DFT results

formula  symmetry  method  remark  lower of the G0W0 electron and hole injection barriers from silicon [eV]  CBO vs Si (G0W0, most stable face) [eV]
Bi1 O4 Sc1 (101)  P2/c  band alignment in G0W0 (on r2SCAN's bands)  about 1.3 eV more on a face of like energy  -0.69  -0.69